Computed values

GaAlBP₃ (space group P3m1) | PET-MAD-S 1.6 (machine-learned potential) | ΔEf -0.3 eV/atom
Sc₂In₃GaN₆ (space group Cm) | PET-MAD-S 1.6 (machine-learned potential) | ΔEf -0.7 eV/atom
AgPdSi₂ (space group Cmcm) | r2SCAN (remark: doubtful: it includes the strain energy of another functional's geometry) | ΔEf 0.0 eV/atom
Hf2CS2 (space group I4/mmm) | r2SCAN (remark: doubtful: it includes the strain energy of another functional's geometry) | ΔEf -1.0 eV/atom
RuMoCN (space group P3m1) | SevenNet-l3i5 (machine-learned potential) | ΔEf 0.1 eV/atom
RhPd₆Ni₂Cu₁₉ (space group P4mm) | PBE | ΔEf -0.1 eV/atom
Cr4AlPbC2 (space group P-6m2) | PBEsol | ΔEf 0.0 eV/atom
HfTi₂N₃ (space group I4/mmm) | WC (remark: doubtful: it includes the strain energy of another functional's geometry) | ΔEf -1.9 eV/atom